First-principles data

DFT-PBEsol gives AlInO2 (space group I4mm) (-1% uniaxial strain along [110]) a strain-induced change in total energy of 1.155 meV atom⁻¹ and a σ_uniaxial (tensile > 0) of -2.566 GPa.
PET-MAD-S 1.6 (machine-learned potential) predicts that CuAl2-type NiTa2 (space group I4/mcm, no. 140) (biaxial ε_∥ = +1.5%, (001) plane) has a strain-induced change in total energy of 7.584 meV atom⁻¹ and a mean in-plane stress σ_∥ (positive = tensile) of 5.227 GPa.
optB88-vdW gives 4H-ZnS (space group P63mc) (+2.25% shear strain between [1-100] and [11-20]) a strain-induced change in total energy of 1.026 meV atom⁻¹ and a shear stress of 0.707 GPa.
PET-OMat-S (machine-learned potential) gives trigonal OTi6 (space group P-31m, no. 162) (uniaxial strain ∥ [0001]: +1.2%) a strain-induced change in total energy of 1.243 meV atom⁻¹ and a σ_uniaxial (tensile > 0) of 2.177 GPa.
DFT-PBEsol gives orthorhombic I4LiNa2Tl (space group Cmmm, no. 65) (biaxial ε_∥ = +1%, (010) plane) a strain-induced change in total energy of 0.763 meV atom⁻¹ and a mean in-plane stress σ_∥ (positive = tensile) of 0.391 GPa.
PET-OMAD-S (machine-learned potential) predicts that MoPt2-type VPt2 (space group Immm) (-2.25% biaxial strain in the (010) plane, other dimensions held) has a strain-induced change in total energy of 27.33 meV atom⁻¹ and a mean in-plane stress σ_∥ (positive = tensile) of -14.61 GPa.
DFT-PBEsol gives orthorhombic tritantalum pentanitride (space group Cmcm, no. 63) (biaxial ε_∥ = +0.75%, (010) plane) a strain-induced change in total energy of 1.907 meV atom⁻¹ and a mean in-plane stress σ_∥ (positive = tensile) of 3.198 GPa.
DFT-PBEsol predicts that InAl2NP2 (space group Imm2) (-1.5% biaxial strain in the (001) plane) has a strain-induced change in total energy of 3.410 meV atom⁻¹ and a mean in-plane stress σ_∥ (positive = tensile) of -1.987 GPa.
DFT-PBEsol predicts that sphalerite-type cadmium(II) selenide (uniaxial strain ∥ [111]: -0.8%) has a strain-induced change in total energy of 0.403 meV atom⁻¹ and a σ_uniaxial (tensile > 0) of -0.465 GPa.
hybrid DFT (HSE06) gives monoclinic Ga4PSb3 (space group Cm, no. 8) (biaxial ε_∥ = -1.6%, (001) plane) a strain-induced change in total energy of 5.150 meV atom⁻¹ and a mean in-plane stress σ_∥ (positive = tensile) of -1.980 GPa.
MACE-MPA-0 (machine-learned potential) predicts that rhombohedral CrHf2Mn3 (space group R-3m, no. 166) (uniaxial strain ∥ [1-100]: -0.75%) has a strain-induced change in total energy of 0.451 meV atom⁻¹ and a σ_uniaxial (tensile > 0) of -1.309 GPa.
DFT (LDA) gives rhombohedral Cd3MgS2Se2 (space group R3m, no. 160) (biaxial ε_∥ = -1%, (0001) plane) a strain-induced change in total energy of 1.709 meV atom⁻¹ and a mean in-plane stress σ_∥ (positive = tensile) of -1.328 GPa.
DFT-PBEsol predicts that Cd2Zn3O5 (space group Cm) (-1.2% uniaxial strain along [100]) has a strain-induced change in total energy of 0.688 meV atom⁻¹ and a σ_uniaxial (tensile > 0) of -1.357 GPa.
MACE-MPA-0 (machine-learned potential) gives La2MnCoSi6 (space group Amm2) (-2.25% biaxial strain in the (001) plane, other dimensions held) a strain-induced change in total energy of 13.82 meV atom⁻¹ and a mean in-plane stress σ_∥ (positive = tensile) of -5.973 GPa.
hybrid DFT (HSE06) gives monoclinic As2BiCd2SbSn2 (space group C2, no. 5) (uniaxial strain ∥ [100]: -1.2%) a strain-induced change in total energy of 0.841 meV atom⁻¹ and a σ_uniaxial (tensile > 0) of -0.721 GPa.
DFT-PBEsol gives HfZrTi2Ni4Ge4 (space group Pm) (+3.38% shear strain between [010] and [001]) a strain-induced change in total energy of 4.919 meV atom⁻¹ and a shear stress of 3.008 GPa.
DFT (LDA) gives rhombohedral Bi2S3Sb2Te3 (space group R-3m, no. 166) (sheared by +2.25% between the [1-100] and [0001] axes) a strain-induced change in total energy of 1.578 meV atom⁻¹ and a shear stress of 0.823 GPa.
DFT-PBEsol predicts that tetragonal zinc orthosilicate (space group I-42m, no. 121) (uniaxial strain ∥ [001]: -0.5%) has a strain-induced change in total energy of 0.069 meV atom⁻¹ and a σ_uniaxial (tensile > 0) of -0.219 GPa.
rev-vdW-DF2 gives 2H-tungsten(IV) selenide (biaxial ε_∥ = +2.25%, (0001) plane) a strain-induced change in total energy of 13.17 meV atom⁻¹ and a mean in-plane stress σ_∥ (positive = tensile) of 4.646 GPa.
PET-OMat-S (machine-learned potential) gives Ruddlesden-Popper distrontium titanate (sheared by +1.5% between the [100] and [001] axes) a strain-induced change in total energy of 0.707 meV atom⁻¹ and a shear stress of 1.076 GPa.
DFT-PBEsol gives tetragonal perovskite strontium hafnium oxide (biaxial ε_∥ = +1%, (001) plane) a strain-induced change in total energy of 2.561 meV atom⁻¹ and a mean in-plane stress σ_∥ (positive = tensile) of 3.002 GPa.
BLYP predicts that Na2Pd3O4 (space group Immm) (-1% uniaxial strain along [001]) has a strain-induced change in total energy of 0.397 meV atom⁻¹ and a σ_uniaxial (tensile > 0) of -0.976 GPa.
MACE-MPA-0 (machine-learned potential) predicts that trigonal Ba3OS2 (space group P-3m1, no. 164) (uniaxial strain ∥ [1-100]: +0.8%) has a strain-induced change in total energy of 0.221 meV atom⁻¹ and a σ_uniaxial (tensile > 0) of 0.298 GPa.
DFT (r2SCAN) gives Sc3AlN4 (space group R-3m) (+1% biaxial strain in the (0001) plane) a strain-induced change in total energy of 3.247 meV atom⁻¹ and a mean in-plane stress σ_∥ (positive = tensile) of 5.170 GPa.